Relaxed structures from a DFT study of Ir on Al's site in Al7BN8 (Cm)

They can include metastable forms and reference structures, such as a clean host or a free molecule. Learned potentials proposed many of the starting structures, and made any amorphous part.

A periodic cell (Al104B15IrN120, charge -4), relaxed in r2SCAN with forces of up to 0.12 eV/Å left:
240
Lattice="9.7746 -9.1373 5.2844 -9.7746 -9.1373 -5.2844 4.8652 -9.1373 -10.5552" pbc="T T T"
Al -0.014 -13.709 -13.166
Al 0.07 -22.848 -13.138
N -1.839 -19.752 -13.082
Al 0.061 -19.78 -13.149
Al -4.779 -16.728 -13.111
N -1.856 -17.039 -12.736
Al -2.403 -15.213 -12.431
N 0.831 -21.321 -12.299
N 0.646 -18.261 -12.301
N 0.813 -15.23 -12.321
B -2.454 -18.27 -12.184
N -4.262 -15.192 -12.245
N 2.974 -21.289 -10.691
N 2.975 -15.229 -10.684
N 3.111 -24.293 -10.579
N -1.93 -18.331 -10.569
Al -0.037 -18.266 -10.591
N -1.781 -15.193 -10.58
Al 0.084 -15.228 -10.585
Al -0.029 -12.178 -10.57
N 3.131 -12.199 -10.555
N -1.92 -12.136 -10.626
Al 0.134 -21.31 -10.544
N 3.122 -18.257 -10.546
Al -4.894 -15.214 -10.549
Al 2.489 -19.747 -9.658
N 0.591 -16.766 -9.654
Al 2.47 -16.771 -9.663
Al -2.396 -16.698 -9.689
Al -2.398 -13.725 -9.67
N 0.601 -13.684 -9.659
Al 2.479 -13.682 -9.668
Al 2.48 -10.7 -9.679
N 4.94 -25.982 -9.616
Al 2.504 -22.854 -9.65
N 5.442 -22.786 -9.63
N 0.615 -19.759 -9.648
N 5.479 -19.795 -9.629
N -4.282 -16.722 -9.635
N 5.492 -16.714 -9.632
N -4.281 -13.71 -9.627
N 5.5 -13.736 -9.636
N 0.605 -10.688 -9.647
N 5.497 -10.657 -9.637
Al 4.952 -22.835 -7.851
Al 0.077 -19.803 -7.872
Al 9.818 -19.811 -7.862
Al 0.059 -16.726 -7.878
Al 4.952 -16.747 -7.856
Al 9.843 -16.736 -7.861
Al -4.806 -13.68 -7.856
Al 0.068 -13.71 -7.881
Al 4.957 -13.693 -7.859
Al 4.962 -10.664 -7.86
Al 0.077 -10.636 -7.871
N 3.032 -22.941 -7.802
Al 4.952 -19.762 -7.849
N 7.916 -19.84 -7.79
N 3.029 -19.647 -7.803
N 3.032 -16.866 -7.814
N -1.855 -16.607 -7.811
N 7.927 -16.603 -7.794
N -1.848 -13.825 -7.807
N 7.928 -13.847 -7.79
N 3.042 -13.587 -7.839
N -6.731 -10.81 -7.823
N 3.039 -10.751 -7.846
Al -4.813 -10.651 -7.845
N -1.835 -10.524 -7.8
N 7.881 -22.52 -7.703
N 3.017 -7.444 -7.698
N 0.667 -21.308 -6.998
Al 2.509 -21.312 -6.986
N 5.668 -21.276 -6.996
B 7.339 -21.29 -6.984
N 10.412 -21.325 -7.001
N 0.816 -18.262 -7.031
B 2.451 -18.267 -7.012
N 10.569 -18.278 -7.033
N 5.541 -18.247 -6.981
Al 7.39 -18.237 -6.963
N -4.059 -15.218 -7.018
B -2.425 -15.221 -7.014
N 0.661 -15.22 -7.006
Al 2.505 -15.215 -6.996
N 5.713 -15.227 -7.013
B 7.367 -15.228 -7
N 10.436 -15.226 -7.008
B -7.299 -12.184 -7
N -4.217 -12.171 -6.993
Al -2.376 -12.173 -6.991
N 0.81 -12.173 -7.04
N 5.539 -12.187 -6.992
Al 7.383 -12.199 -6.974
B 2.464 -12.133 -7.029
N 5.677 -9.164 -6.971
N -4.029 -9.127 -7.026
B -2.404 -9.132 -7
N 0.679 -9.138 -7.001
Al 2.519 -9.119 -6.972
N 12.704 -18.348 -5.482
N 2.975 -12.134 -5.535
N 2.976 -18.261 -5.407
N -1.899 -15.225 -5.406
N 7.921 -15.245 -5.399
N -6.785 -12.192 -5.409
N -1.837 -9.157 -5.42
N 2.977 -6.076 -5.359
N 3.132 -21.308 -5.255
Al 0.123 -18.277 -5.277
Al 4.878 -18.258 -5.265
Al 0 -15.222 -5.286
N 3.14 -15.209 -5.264
Al 5.028 -15.219 -5.251
Al 9.838 -15.249 -5.264
Al -4.89 -12.163 -5.276
N -1.732 -12.18 -5.267
Al 0.142 -12.179 -5.269
Al 4.875 -12.204 -5.266
N -6.569 -9.204 -5.303
Al -4.75 -9.13 -5.256
Al 0.041 -9.148 -5.284
Al 0.148 -6.084 -5.262
Al 5.012 -21.3 -5.247
Al 9.945 -18.251 -5.248
N 8.043 -18.248 -5.24
N 8.036 -12.187 -5.249
N 3.127 -9.143 -5.229
Al 5.003 -9.148 -5.23
Al 2.524 -13.64 -4.454
N 0.618 -19.819 -4.375
Al 2.498 -19.82 -4.367
Al -2.392 -16.784 -4.383
N 0.6 -16.732 -4.376
Al 2.48 -16.704 -4.378
N 10.499 -16.729 -4.354
Al 12.53 -16.721 -4.358
N -4.258 -13.675 -4.364
Al -2.373 -13.664 -4.372
N 0.635 -13.73 -4.375
N 5.587 -13.692 -4.4
Al 7.436 -13.693 -4.371
N 10.391 -13.716 -4.353
N -4.23 -10.696 -4.362
Al -2.367 -10.682 -4.375
Al -7.254 -10.571 -4.355
N 0.643 -10.648 -4.351
N -4.114 -7.644 -4.401
Al -2.311 -7.595 -4.385
N 0.628 -7.638 -4.356
Al 2.51 -7.637 -4.352
N 0.631 -4.537 -4.355
Al 2.509 -4.525 -4.355
N 5.496 -19.75 -4.344
Al 7.385 -19.734 -4.348
N 5.5 -16.767 -4.344
Al 7.395 -16.768 -4.349
Al 2.529 -10.653 -4.333
N 5.47 -10.707 -4.328
Al 7.362 -10.729 -4.321
Ir -7.025 -7.077 -4.103
N 3.256 -13.221 -2.883
Al -4.911 -7.601 -2.689
Al 0.029 -16.819 -2.6
Al 9.902 -16.754 -2.598
Al 4.958 -16.718 -2.55
Al 0.13 -13.714 -2.577
Al 9.859 -13.691 -2.574
Al 4.994 -13.648 -2.614
Al 0.093 -10.674 -2.575
Al 4.931 -10.666 -2.551
Al 0.089 -7.595 -2.575
Al 4.964 -7.617 -2.576
Al 0.072 -4.58 -2.586
N -1.862 -16.885 -2.55
N 7.967 -16.865 -2.522
N 3.002 -16.686 -2.535
N -1.805 -13.579 -2.545
N 7.951 -13.584 -2.516
N -1.819 -10.775 -2.529
N 7.943 -10.785 -2.499
N 3.022 -10.403 -2.463
N 3.052 -7.69 -2.515
N -1.807 -7.482 -2.524
N -1.836 -4.699 -2.539
N 3.054 -4.435 -2.514
N 0.788 -15.322 -1.753
B -2.446 -6.096 -1.753
N 0.654 -18.311 -1.735
Al 2.501 -18.325 -1.658
B 12.228 -15.257 -1.702
Al -2.362 -15.219 -1.723
N 5.541 -15.198 -1.72
Al 7.38 -15.225 -1.696
N 10.601 -15.217 -1.725
B -2.407 -12.167 -1.721
N 0.678 -12.186 -1.709
N 5.767 -12.156 -1.705
B 7.353 -12.167 -1.686
Al 2.531 -12.106 -1.688
Al -2.391 -9.118 -1.726
N 0.821 -9.121 -1.732
B 2.473 -9.12 -1.719
N 5.547 -9.131 -1.714
Al 7.386 -9.13 -1.717
N 0.675 -6.08 -1.714
Al 2.515 -6.069 -1.695
Al -2.392 -3.063 -1.725
N 0.828 -3.055 -1.742
B 2.312 -15.592 -1.604
N 3.004 -14.942 -0.561
N 7.894 -12.189 -0.108
N 2.986 -9.113 -0.093
N 8.061 -15.218 0.017
Al 0.013 -12.171 0.004
Al 4.99 -12.206 0.028
Al 9.78 -12.187 0.001
Al 0.134 -9.121 0.019
Al 4.88 -9.141 0.004
N 8.022 -9.139 0.013
Al 0.003 -6.086 -0.002
N 3.15 -6.082 0.032
Al 5.025 -6.083 0.024
Al 0.149 -3.052 0.019
Al -0.025 -0.057 -0.024
Al 0.17 -15.254 0.076
Al 4.784 -15.289 0.058
N 3.125 -12.176 0.062
Al 7.362 -13.753 0.907
N 5.501 -13.736 0.914
Al 2.502 -10.69 0.935
N 5.504 -10.637 0.915
Al 7.377 -10.64 0.897
Al 2.509 -7.572 0.922
N 5.506 -7.636 0.912
Al 2.514 -4.586 0.918
Al 2.49 -13.799 0.956
Al 9.844 -10.674 2.687
N 7.928 -10.567 2.724
B 7.324 -9.171 3.564

A periodic cell (Al104B15IrN120, charge +1, atomic moments summing to 0.9 μB), relaxed in r2SCAN with forces of up to 0.13 eV/Å left:
240
Lattice="9.7746 -9.1373 5.2844 -9.7746 -9.1373 -5.2844 4.8652 -9.1373 -10.5552" pbc="T T T"
Al 0.061 -22.86 -13.134
Al 0.061 -19.798 -13.124
N -1.857 -19.677 -13.063
Al 0.092 -16.77 -13.065
Al -4.811 -16.746 -13.109
Al 0.06 -13.693 -13.137
N -1.834 -16.947 -12.871
N 0.81 -21.327 -12.288
N 0.658 -18.297 -12.251
N -4.237 -15.225 -12.264
N 0.806 -15.219 -12.28
B -2.46 -18.31 -12.194
Al -2.409 -15.193 -12.21
N 2.97 -21.325 -10.676
N 2.965 -15.225 -10.677
N -1.916 -12.185 -10.683
N -1.92 -18.3 -10.629
Al 4.866 -15.224 -10.551
Al -0.015 -12.178 -10.556
N 3.151 -24.376 -10.531
Al 0.122 -21.327 -10.529
Al -0.015 -18.289 -10.534
N 3.129 -18.276 -10.527
Al -4.906 -15.227 -10.546
N -1.757 -15.226 -10.506
Al 0.12 -15.223 -10.515
N 3.126 -12.175 -10.534
N 5.552 -25.886 -9.619
Al 2.492 -22.881 -9.644
N 5.492 -22.811 -9.634
N 0.609 -19.783 -9.626
Al 2.488 -19.769 -9.64
N 5.489 -19.822 -9.636
N 0.602 -16.78 -9.635
Al 2.485 -16.785 -9.643
N -4.284 -16.725 -9.633
Al -2.404 -16.724 -9.624
N 5.487 -16.721 -9.636
N -4.283 -13.728 -9.635
Al -2.402 -13.73 -9.629
N 0.605 -13.672 -9.633
Al 2.486 -13.665 -9.644
N 5.487 -13.724 -9.636
N 0.607 -10.68 -9.639
Al 2.488 -10.685 -9.643
N 5.489 -10.622 -9.627
Al 4.946 -22.855 -7.855
Al 0.067 -19.814 -7.851
Al 4.949 -19.786 -7.859
Al 9.833 -19.805 -7.851
Al 4.949 -16.763 -7.859
Al 0.065 -16.741 -7.854
Al 9.835 -16.74 -7.851
Al -4.822 -13.691 -7.857
Al 0.066 -13.712 -7.856
Al 4.949 -13.693 -7.857
Al -4.817 -10.673 -7.875
Al 0.069 -10.645 -7.861
N 3.034 -22.972 -7.797
N 7.918 -22.733 -7.805
N 7.914 -19.927 -7.798
N 3.034 -19.676 -7.798
N 3.031 -16.877 -7.802
N -1.853 -16.625 -7.79
N 7.918 -16.627 -7.799
N -1.852 -13.825 -7.794
N 7.918 -13.834 -7.796
N 3.032 -13.575 -7.803
N -6.734 -10.779 -7.81
N 3.03 -10.779 -7.8
Al 4.943 -10.672 -7.845
N -1.849 -10.53 -7.803
N 3.047 -7.494 -7.803
N 0.655 -21.324 -6.988
Al 2.494 -21.322 -6.98
N 5.7 -21.322 -7.014
B 7.324 -21.307 -6.989
N 10.417 -21.319 -6.989
N 0.817 -18.277 -7.016
B 2.447 -18.276 -7.002
N 5.539 -18.276 -6.998
Al 7.379 -18.273 -6.983
N 10.589 -18.273 -7.005
N -4.07 -15.225 -7.016
B -2.439 -15.227 -6.994
N 0.653 -15.226 -6.999
Al 2.493 -15.226 -6.993
N 5.703 -15.229 -7.02
B 7.332 -15.232 -6.998
N 10.427 -15.231 -6.984
B -7.323 -12.18 -7.004
N -4.233 -12.176 -6.996
Al -2.39 -12.177 -6.983
N 0.816 -12.176 -7.019
B 2.446 -12.177 -7.001
N 5.539 -12.183 -6.992
Al 7.379 -12.196 -6.969
N -4.057 -9.131 -7.047
B -2.432 -9.132 -7.023
N 0.647 -9.133 -6.988
Al 2.49 -9.137 -6.978
N 5.698 -9.149 -6.985
N 2.977 -18.276 -5.407
N 12.762 -18.262 -5.385
N -1.912 -15.226 -5.399
N 7.862 -15.231 -5.399
N -6.79 -12.172 -5.402
N 2.973 -12.171 -5.409
N -1.945 -9.125 -5.393
N 2.972 -6.09 -5.395
N 3.131 -21.323 -5.254
Al 5.007 -21.321 -5.256
Al 0.122 -18.274 -5.261
Al 4.877 -18.274 -5.285
N 8.017 -18.275 -5.257
Al 9.892 -18.272 -5.252
Al -0.013 -15.225 -5.285
N 3.133 -15.222 -5.27
Al 5.011 -15.226 -5.266
Al 9.76 -15.23 -5.272
Al -4.889 -12.188 -5.279
N -1.753 -12.181 -5.259
Al 0.123 -12.177 -5.264
Al 4.873 -12.182 -5.278
N -6.574 -9.202 -5.332
Al -4.678 -9.172 -5.292
Al -9.754 -9.133 -5.284
Al -0.024 -9.13 -5.275
N 3.122 -9.13 -5.252
Al 0.114 -6.09 -5.254
N 8.019 -12.188 -5.245
Al 4.995 -9.14 -5.233
N 0.611 -19.82 -4.356
Al 2.491 -19.829 -4.377
N 5.496 -19.772 -4.364
Al 7.376 -19.763 -4.367
Al -2.395 -16.782 -4.37
N 5.498 -16.776 -4.371
Al 7.378 -16.783 -4.372
N 0.61 -16.724 -4.369
Al 2.49 -16.715 -4.394
N 10.382 -16.726 -4.351
Al 12.256 -16.718 -4.357
N -4.273 -13.681 -4.36
Al -2.393 -13.673 -4.369
N 0.606 -13.725 -4.371
Al 2.486 -13.726 -4.396
N 5.499 -13.68 -4.366
Al 7.379 -13.68 -4.364
Al -2.381 -10.703 -4.355
N 0.599 -10.627 -4.361
Al 2.483 -10.622 -4.369
Al -2.414 -7.573 -4.358
N 0.596 -7.636 -4.356
Al 2.48 -7.643 -4.362
N 0.601 -4.543 -4.355
Al 2.484 -4.534 -4.363
N 10.387 -13.739 -4.35
N -4.263 -10.695 -4.349
N 5.487 -10.691 -4.347
Al 7.368 -10.714 -4.335
Al -7.285 -10.645 -4.341
Ir -7.039 -7.595 -4.293
N -4.394 -7.586 -4.348
Al 0.066 -16.756 -2.595
Al 9.843 -16.761 -2.575
Al 4.957 -16.734 -2.601
N 3.039 -16.613 -2.551
N 3.038 -13.806 -2.563
Al 0.066 -13.681 -2.596
Al 4.96 -13.709 -2.595
Al 9.845 -13.695 -2.573
Al 0.077 -10.668 -2.579
Al 4.95 -10.646 -2.572
Al 0.063 -7.599 -2.578
Al 4.952 -7.622 -2.571
Al 0.07 -4.576 -2.576
N -1.844 -16.876 -2.525
N 7.927 -16.876 -2.523
N -1.846 -13.579 -2.523
N 7.928 -13.58 -2.517
N -1.839 -10.789 -2.518
N 7.922 -10.792 -2.502
N 3.033 -10.524 -2.525
N 3.033 -7.733 -2.521
N -1.87 -7.489 -2.525
N -1.849 -4.692 -2.519
N 3.034 -4.436 -2.518
Al 2.487 -18.255 -1.763
N 0.818 -15.218 -1.768
B 2.442 -15.191 -1.796
N 0.661 -18.262 -1.717
Al -2.373 -15.23 -1.703
N 5.554 -15.228 -1.736
Al 7.393 -15.226 -1.711
N 10.591 -15.231 -1.726
B 12.223 -15.224 -1.706
B -2.426 -12.189 -1.717
N 0.663 -12.181 -1.719
Al 2.502 -12.171 -1.716
N 5.707 -12.183 -1.735
B 7.34 -12.181 -1.711
Al -2.369 -9.151 -1.692
N 0.818 -9.13 -1.737
B 2.451 -9.128 -1.721
N 5.541 -9.135 -1.711
Al 7.382 -9.138 -1.693
B -2.428 -6.08 -1.709
N 0.653 -6.089 -1.716
Al 2.495 -6.087 -1.702
Al -2.381 -3.039 -1.702
N 0.824 -3.038 -1.734
N 2.997 -15.122 -0.281
N 7.864 -12.182 -0.111
N 2.982 -9.13 -0.123
Al 0.163 -15.207 -0.002
Al 4.894 -15.187 -0.035
N 7.997 -15.231 0.03
Al 0.001 -12.176 -0.004
N 3.146 -12.168 0.012
Al 5.023 -12.172 0.022
Al 9.764 -12.181 0.009
Al 0.14 -9.133 0.024
Al 4.882 -9.132 0.004
N 8.021 -9.136 0.03
N 3.138 -6.086 0.021
Al 5.015 -6.091 0.025
Al 0.135 -3.039 0.023
N 5.499 -13.726 0.923
Al 7.383 -13.728 0.921
Al 2.494 -13.634 0.91
Al 2.502 -10.68 0.91
N 5.502 -10.629 0.926
Al 7.383 -10.623 0.92
Al 2.502 -7.577 0.913
N 5.5 -7.638 0.924
Al 2.502 -4.601 0.917
Al 9.846 -10.644 2.705
N 7.933 -10.531 2.765
B 7.354 -9.13 3.561

A periodic cell (Al104B15IrN120, charge +3, atomic moments summing to 0.8 μB), relaxed in r2SCAN with forces of up to 0.10 eV/Å left:
240
Lattice="9.7746 -9.1373 5.2844 -9.7746 -9.1373 -5.2844 4.8652 -9.1373 -10.5552" pbc="T T T"
Al 0.073 -22.865 -13.143
Al 0.077 -19.793 -13.112
Al -4.777 -16.764 -13.095
N -1.634 -16.513 -13.095
Al 0.088 -13.642 -13.117
N -1.882 -19.695 -13.017
N 0.808 -21.325 -12.293
N 0.65 -18.268 -12.276
N -4.218 -15.227 -12.277
N 0.861 -15.155 -12.263
Al -2.405 -15.038 -12.198
B -2.568 -18.694 -12.043
N 2.97 -21.33 -10.685
N -1.936 -18.353 -10.692
N 2.981 -15.216 -10.675
N -1.91 -12.161 -10.663
Al -0.007 -18.295 -10.56
Al -4.901 -15.226 -10.55
Al -0.009 -12.161 -10.55
N 3.198 -24.386 -10.548
Al 0.13 -21.341 -10.532
N 3.128 -18.28 -10.536
N -1.749 -15.222 -10.515
Al 0.13 -15.211 -10.519
N 3.138 -12.166 -10.532
Al 2.506 -22.892 -9.654
N 0.589 -16.786 -9.66
Al 2.484 -16.785 -9.66
Al -2.411 -16.725 -9.652
N 5.626 -25.894 -9.635
N 5.497 -22.807 -9.634
N 0.601 -19.783 -9.645
Al 2.486 -19.771 -9.649
N 5.497 -19.825 -9.643
N -4.282 -16.734 -9.649
N 5.493 -16.724 -9.641
N -4.276 -13.729 -9.643
Al -2.395 -13.717 -9.621
N 0.608 -13.663 -9.637
Al 2.488 -13.657 -9.65
N 5.496 -13.725 -9.639
N 0.612 -10.666 -9.638
Al 2.483 -10.682 -9.649
N 5.497 -10.625 -9.627
Al 4.933 -22.847 -7.853
Al 0.074 -19.817 -7.863
Al 4.953 -19.781 -7.863
Al 9.843 -19.784 -7.852
Al 4.948 -16.769 -7.869
Al 0.061 -16.748 -7.874
Al 9.841 -16.734 -7.857
Al -4.818 -13.688 -7.863
Al 0.066 -13.712 -7.863
Al 4.945 -13.714 -7.867
Al -4.814 -10.673 -7.882
Al 4.912 -10.721 -7.862
Al 0.068 -10.64 -7.866
N 3.036 -22.978 -7.8
N 7.923 -19.892 -7.799
N 3.034 -19.675 -7.812
N 3.029 -16.883 -7.822
N -1.854 -16.639 -7.821
N 7.923 -16.618 -7.801
N 7.932 -13.853 -7.808
N -1.851 -13.824 -7.796
N 3.032 -13.578 -7.812
N -6.728 -10.757 -7.812
N 3.025 -10.791 -7.807
N -1.855 -10.517 -7.801
N 3.092 -7.519 -7.819
N 7.939 -22.601 -7.744
N -4.081 -9.126 -7.051
N 0.662 -21.325 -7.002
Al 2.499 -21.318 -6.987
N 5.702 -21.313 -7.016
B 7.349 -21.266 -6.979
N 10.44 -21.28 -6.974
N 0.819 -18.279 -7.035
B 2.449 -18.284 -7.029
N 5.541 -18.271 -7.001
Al 7.379 -18.258 -6.983
N 10.606 -18.26 -7.009
B 7.338 -15.256 -7.01
N -4.068 -15.225 -7.029
B -2.442 -15.223 -7.008
N 0.651 -15.234 -7.018
Al 2.489 -15.234 -7.023
N 5.706 -15.238 -7.028
N 10.437 -15.23 -6.985
Al 7.374 -12.28 -6.953
B -7.325 -12.185 -7.01
N -4.233 -12.172 -7
Al -2.391 -12.173 -6.987
N 0.815 -12.178 -7.027
B 2.441 -12.185 -7.017
N 5.54 -12.206 -6.995
N 5.736 -9.213 -6.977
B -2.419 -9.136 -7.035
N 0.656 -9.132 -6.996
Al 2.494 -9.144 -6.988
N 2.985 -18.284 -5.426
N 12.778 -18.26 -5.387
N -1.913 -15.231 -5.417
N 7.865 -15.239 -5.401
N -6.783 -12.172 -5.396
N 2.977 -12.174 -5.422
N -1.932 -9.144 -5.404
N 2.978 -6.09 -5.404
N 3.139 -21.319 -5.26
Al 5.016 -21.314 -5.26
Al 0.12 -18.281 -5.284
Al 4.884 -18.277 -5.291
N 8.022 -18.266 -5.258
Al 9.897 -18.264 -5.258
Al -0.021 -15.232 -5.311
N 3.134 -15.228 -5.299
Al 5.013 -15.233 -5.281
Al 9.764 -15.235 -5.277
Al -4.885 -12.194 -5.285
N -1.761 -12.184 -5.262
Al 0.112 -12.176 -5.279
Al 4.873 -12.195 -5.278
N -6.611 -9.176 -5.292
Al -4.637 -9.163 -5.287
Al -0.012 -9.141 -5.285
N 3.12 -9.141 -5.258
Al 0.135 -6.086 -5.263
N 8.021 -12.214 -5.242
Al 4.977 -9.154 -5.21
Al 2.485 -16.735 -4.47
Al 2.476 -13.725 -4.462
N 0.62 -19.815 -4.366
Al 2.497 -19.827 -4.389
N 5.498 -19.766 -4.364
Al 7.378 -19.749 -4.365
Al -2.399 -16.783 -4.389
N 5.492 -16.774 -4.368
Al 7.378 -16.784 -4.374
N 0.614 -16.729 -4.39
N 10.399 -16.722 -4.354
Al 12.271 -16.721 -4.364
N -4.271 -13.682 -4.368
Al -2.396 -13.682 -4.384
N 0.604 -13.731 -4.392
N 5.494 -13.693 -4.365
Al 7.38 -13.704 -4.357
N 10.401 -13.748 -4.358
Al -2.384 -10.709 -4.356
N 0.6 -10.638 -4.366
Al 2.479 -10.634 -4.371
N -4.275 -7.596 -4.373
Al -2.333 -7.585 -4.377
N 0.592 -7.64 -4.362
Al 2.479 -7.647 -4.369
N 0.61 -4.538 -4.362
Al 2.493 -4.528 -4.369
Al 7.37 -10.763 -4.306
Al -7.29 -10.687 -4.334
N -4.289 -10.692 -4.345
N 5.495 -10.706 -4.347
Ir -7.018 -7.59 -4.282
Al 0.046 -16.782 -2.63
Al 9.848 -16.762 -2.581
Al 4.971 -16.72 -2.603
N 3.017 -16.575 -2.582
N 3.012 -13.881 -2.586
Al 0.045 -13.663 -2.627
Al 4.966 -13.723 -2.597
Al 9.858 -13.7 -2.581
Al 0.079 -10.668 -2.585
Al 4.945 -10.658 -2.569
Al 0.073 -7.601 -2.578
Al 4.955 -7.625 -2.577
Al 0.096 -4.574 -2.578
N -1.84 -16.875 -2.543
N 7.923 -16.879 -2.522
N -1.848 -13.586 -2.534
N 7.932 -13.59 -2.519
N -1.843 -10.794 -2.522
N 7.928 -10.802 -2.501
N 3.032 -10.556 -2.531
N 3.036 -7.742 -2.53
Al -4.587 -7.554 -2.546
N -1.863 -7.49 -2.526
N -1.814 -4.673 -2.506
N 3.035 -4.424 -2.517
B 2.35 -15.219 -2.191
Al 2.486 -18.255 -1.781
N 0.864 -15.228 -1.828
N 0.669 -18.257 -1.723
Al -2.368 -15.236 -1.712
N 5.542 -15.224 -1.711
Al 7.398 -15.227 -1.709
N 10.609 -15.236 -1.735
B 12.234 -15.207 -1.703
B -2.425 -12.191 -1.719
N 0.658 -12.194 -1.726
Al 2.49 -12.194 -1.712
N 5.7 -12.197 -1.736
B 7.352 -12.191 -1.708
Al -2.359 -9.153 -1.7
N 0.822 -9.137 -1.741
B 2.451 -9.129 -1.718
N 5.543 -9.143 -1.723
Al 7.383 -9.141 -1.705
N 0.664 -6.09 -1.719
Al 2.504 -6.092 -1.709
B -2.393 -6.027 -1.689
Al -2.364 -3.019 -1.7
N 0.838 -3.031 -1.737
N 7.878 -12.175 -0.121
N 2.988 -9.129 -0.134
Al 0.205 -15.189 -0.031
Al 5.019 -15.168 0.032
N 8.018 -15.219 0.024
Al -0.002 -12.17 -0.009
N 3.155 -12.177 0.008
Al 5.039 -12.165 0.027
Al 9.778 -12.177 -0.004
Al 0.141 -9.134 0.021
Al 4.887 -9.13 -0.004
N 8.025 -9.134 0.016
Al 0.014 -6.09 0
N 3.145 -6.088 0.013
Al 5.019 -6.092 0.015
Al 0.139 -3.05 0.015
Al 0.014 -0.022 -0.018
N 3.125 -15.11 0.162
Al 7.434 -13.712 0.933
Al 2.513 -10.664 0.904
N 5.509 -10.621 0.923
Al 7.389 -10.618 0.91
Al 2.507 -7.577 0.907
N 5.502 -7.636 0.918
Al 2.508 -4.613 0.911
N 5.555 -13.688 0.956
Al 2.483 -13.545 1.022
Al 9.855 -10.649 2.69
N 7.948 -10.518 2.755
B 7.358 -9.128 3.538

A periodic cell (Al41B6IrN48, charge +4), relaxed in r2SCAN with forces of up to 0.28 eV/Å left:
96
Lattice="9.7657 0 0.0055 4.8829 -9.1373 0.0027 -0.0177 0 -10.5579" pbc="T T T"
N 12.902 -6.103 -10.528
N 8.016 -3.034 -10.546
Al 9.889 -3.044 -10.539
N 3.155 -0.022 -10.526
N 5.602 -7.626 -9.656
N 10.33 -7.58 -9.651
Al 12.272 -7.597 -9.653
Ir 7.582 -7.51 -9.626
Al 2.499 -4.604 -9.627
N 10.377 -4.583 -9.616
N 5.502 -4.545 -9.636
Al 7.349 -4.411 -9.578
N 5.471 -1.555 -9.62
Al 2.437 -1.549 -9.592
Al 7.365 -1.548 -9.639
N 10.351 -1.494 -9.614
N 8.009 -7.496 -7.89
Al 4.942 -4.585 -7.852
Al 4.969 -7.644 -7.793
Al 10.022 -7.575 -7.831
N 12.826 -7.545 -7.829
N 3.043 -4.726 -7.788
Al 9.841 -4.546 -7.839
N 7.925 -4.383 -7.791
N 7.886 -1.664 -7.795
Al 9.784 -1.584 -7.847
Al 4.946 -1.526 -7.838
N 2.998 -1.427 -7.739
N 10.398 -9.131 -7
N 5.551 -6.111 -7.001
N 10.62 -6.06 -6.995
B 12.24 -6.041 -6.956
N 5.692 -3.057 -7.013
N 10.421 -3.055 -6.976
B 7.326 -3.018 -6.982
N 0.833 -0.077 -6.985
Al 7.377 -0.031 -6.977
Al 7.358 -5.915 -6.926
Al 2.485 -3.123 -6.941
B 2.312 -0.421 -6.773
N 12.743 -6.108 -5.407
N 7.85 -3.054 -5.399
N 2.946 -0.084 -5.414
Al 4.872 -6.107 -5.265
N 8.018 -6.111 -5.26
Al 5.005 -3.062 -5.252
Al 9.75 -3.059 -5.261
Al 4.87 -0.032 -5.277
N 7.995 -0.019 -5.258
Al 9.896 -6.101 -5.243
N 3.131 -3.076 -5.233
Al 0.084 -0.032 -5.216
N 10.35 -7.662 -4.371
Al 12.235 -7.668 -4.378
N 5.482 -7.613 -4.368
Al 7.35 -7.614 -4.412
Al 2.485 -4.558 -4.354
N 5.494 -4.614 -4.361
Al 7.37 -4.598 -4.373
N 10.373 -4.558 -4.353
N 5.479 -1.515 -4.357
Al 7.358 -1.506 -4.362
Al 2.477 -1.626 -4.311
N 10.371 -1.57 -4.334
Al 4.928 -7.647 -2.6
Al 9.837 -7.615 -2.598
Al 9.841 -4.578 -2.589
Al 4.939 -4.542 -2.596
Al 4.961 -1.545 -2.582
Al 9.816 -1.53 -2.57
N 12.784 -7.754 -2.529
N 7.901 -7.489 -2.546
N 7.91 -4.721 -2.534
N 3.028 -4.447 -2.505
N 3.041 -1.659 -2.48
N 7.908 -1.4 -2.517
B 7.29 -6.089 -1.921
N 5.709 -6.105 -1.768
Al 2.463 -0.011 -1.766
N 5.707 -0.003 -1.757
B 7.341 -0.009 -1.76
N 10.425 -6.101 -1.73
Al 12.281 -6.104 -1.714
B 2.444 -3.061 -1.707
N 5.536 -3.056 -1.71
N 10.587 -3.055 -1.725
Al 7.369 -3.05 -1.709
N 0.647 -0.006 -1.719
N 7.886 -6.058 -0.226
N 12.743 -9.134 -0.113
N 2.977 -3.045 -0.094
Al 5.013 -6.037 -0.017
Al 9.899 -6.043 -0.012
Al 4.875 -3.039 -0.005
Al 5.123 -0.03 -0.004
Al 9.758 -0.049 -0.02
